Calculated properties

GGA-PBEsol predicts that BaTiS4 (C2/c) has a unit-cell edge length a of 6.926 Å, a unit-cell parameter b of 16.66 Å, a length of lattice vector c of 5.586 Å, a ρ_calc of 3.245 g/cc, a nearest-neighbor distance averaged over all atoms of 2.319 Å and a cell angle beta (conventional cell) of 95.56 deg.

r2SCAN meta-GGA predicts that S incorporated on the Te sublattice (STe) (site 3 of 3) in MgTe (magnesium telluride) (No. 160) (substitution level 1/12) has a unit-cell edge length a of 4.529 Å, a length of lattice vector c of 33.15 Å, an avg. dopant–NN distance (4 neighbors) of 2.526 Å and a ΔV_atom/V_atom of -3.237 %.

r2SCAN meta-GGA gives BiCrF6 (R-3) a unit-cell edge length a of 5.267 Å and a length of lattice vector c of 14.63 Å.

r2SCAN meta-GGA predicts that InGa2P3 (No. 12) has a unit-cell edge length a of 13.31 Å, a unit-cell parameter b of 3.930 Å, a length of lattice vector c of 11.26 Å, a ρ_calc of 4.358 g/cc, a nearest-neighbor distance averaged over all atoms of 2.316 Å and a cell angle beta (conventional cell) of 116.0 deg.

r2SCAN meta-GGA predicts that Cu substituting for Ag in YAgIn5 (P4/mmm) (1 in 4) has a unit-cell edge length a of 4.776 Å, a length of lattice vector c of 7.430 Å, an avg. dopant–NN distance (8 neighbors) of 2.771 Å and a ΔV_atom/V_atom of -1.521 %.

r2SCAN meta-GGA gives Cd7Se5Te2 (No. 160) a unit-cell edge length a of 4.423 Å and a length of lattice vector c of 75.82 Å.

r2SCAN meta-GGA predicts that NiGa5 (No. 140) has a unit-cell edge length a of 6.261 Å and a length of lattice vector c of 9.633 Å.

GGA-PBEsol gives ScSe (scandium monoselenide) (No. 194) a unit-cell edge length a of 3.725 Å, a length of lattice vector c of 6.604 Å, a ρ_calc of 5.187 g/cc, a nearest-neighbor distance averaged over all atoms of 2.711 Å and a shortest interatomic distance d_min of 2.711 Å.

r2SCAN meta-GGA gives Pb incorporated on the Al sublattice (PbAl) in La2PtAl3 (No. 166) (substitution level 1/12) a unit-cell edge length a of 5.720 Å, a length of lattice vector c of 13.72 Å, an avg. dopant–NN distance (6 neighbors) of 3.011 Å and a ΔV_atom/V_atom of 2.472 %.

r2SCAN meta-GGA gives CrTi3TaC5 (No. 160) a unit-cell edge length a of 3.081 Å and a length of lattice vector c of 36.99 Å.

r²SCAN+D3(BJ) predicts that SrAs2F8 (No. 12) has a unit-cell edge length a of 10.54 Å, a unit-cell parameter b of 5.335 Å, a length of lattice vector c of 5.786 Å, a ρ_calc of 3.975 g/cc, a nearest-neighbor distance averaged over all atoms of 1.906 Å and a mean interatomic distance between strontium and its 14 nearest neighbouring atoms of 3.031 Å.

r2SCAN meta-GGA gives RuAgCuO4 (Imma) a unit-cell edge length a of 5.614 Å, a unit-cell parameter b of 6.010 Å and a length of lattice vector c of 10.04 Å.

r2SCAN meta-GGA predicts that In incorporated on the Zn sublattice (InZn) (site 4 of 5) in Hg3Zn5S8 (No. 6) (substitution level 1/10) has a unit-cell edge length a of 6.939 Å, a unit-cell parameter b of 3.949 Å, a length of lattice vector c of 13.10 Å, an avg. dopant–NN distance (4 neighbors) of 2.515 Å and a ΔV_atom/V_atom of 2.916 %.

r2SCAN meta-GGA gives Li incorporated on the Al sublattice (LiAl) in scandium aluminate perovskite (substitution level 1/8) a unit-cell edge length a of 5.270 Å, a unit-cell parameter b of 7.179 Å, a length of lattice vector c of 4.954 Å, an avg. dopant–NN distance (6 neighbors) of 2.017 Å and a ΔV_atom/V_atom of 0.961 %.

r2SCAN meta-GGA gives Mg3PtGa3Ge2 (P-62m) a unit-cell edge length a of 6.753 Å and a length of lattice vector c of 4.011 Å.

r²SCAN+D3(BJ) predicts that W incorporated on the Nb sublattice (WNb) in 2H-niobium disulfide (No. 194) (substitution level 1/8) has a unit-cell edge length a of 3.313 Å, a length of lattice vector c of 11.95 Å, an avg. dopant–NN distance (6 neighbors) of 2.424 Å and a ΔV_atom/V_atom of -0.801 %.